We ran LAK on r2SCAN geometries on the 24 Zn atoms in amorphous mixed oxide of indium, gallium and zinc in the atomic proportions 1:3:2 (defect-free, quenched sample 6) (remark: such values missed their lab check; a learned potential made the glass) and found that its average absolute nuclear quadrupole coupling constant C_Q of ⁶⁷Zn across all sites is 22.6 MHz, its mean abs(C_Q) of ⁶⁷Zn (15 sites, Zn–O CN = 4) is 24.1 MHz and its mean abs(C_Q) of ⁶⁷Zn (9 sites, Zn–O CN = 5) is 20.1 MHz.

We ran r2SCAN with semicore states on an amorphous mixed oxide of indium, gallium and zinc in the atomic proportions 5:1:6 (defect-free) (remark: such values missed their lab check; a learned potential made the glass) and found that its mean size of the quadrupole coupling C_Q of ⁶⁷Zn, highest of 7 quenched samples is 22.6 MHz, its 1σ quench-to-quench scatter of the mean absolute C_Q of ⁶⁷Zn (7 quenched samples) is 0.6 MHz, its mean size of the quadrupole coupling C_Q of ⁷¹Ga, mean over 7 quenched samples is 17.9 MHz, its gallium-71 mean absolute C_Q (min of 7 quenched samples) is 13.7 MHz, its gallium-71 mean absolute C_Q (max of 7 quenched samples) is 20.1 MHz and its 1σ scatter of the mean absolute C_Q = e²qQ/h of ⁷¹Ga over 7 quenched samples is 2.4 MHz.

When the 12 Zn atoms in amorphous Ga-Zn oxide (Ga:Zn = 5:1) (defect-free, quenched sample 4) is calculated with r2SCAN with semicore states (remark: such values missed their lab check; a learned potential made the glass), the average absolute nuclear quadrupole coupling constant C_Q of ⁶⁷Zn across all sites is 24.4 MHz, the mean abs(C_Q) of ⁶⁷Zn (8 sites, Zn–O CN = 4) is 25.5 MHz and the mean abs(C_Q) of ⁶⁷Zn (3 sites, Zn–O CN = 5) is 12.7 MHz.

When the 36 Zn atoms in amorphous Ga-Zn oxide (Ga:Zn = 1:1) (defect-free, quenched sample 5) is calculated with r2SCAN with semicore states (remark: such values missed their lab check; a learned potential made the glass), the average absolute nuclear quadrupole coupling constant C_Q of ⁶⁷Zn across all sites is 24.5 MHz, the mean abs(C_Q) of ⁶⁷Zn (3 sites, Zn–O CN = 3) is 49.6 MHz, the mean abs(C_Q) of ⁶⁷Zn (26 sites, Zn–O CN = 4) is 22.0 MHz and the mean abs(C_Q) of ⁶⁷Zn (6 sites, Zn–O CN = 5) is 22.0 MHz.

We ran HSE06 on r2SCAN geometries on amorphous In-Zn-O with In:Zn = 1:1 (defect-free) (remark: such values missed their lab check; a learned potential made the glass) and found that its mean size of the quadrupole coupling C_Q of ⁶⁷Zn, highest of 7 quenched samples is 23.2 MHz and its 1σ quench-to-quench scatter of the mean absolute C_Q of ⁶⁷Zn (7 quenched samples) is 1.4 MHz.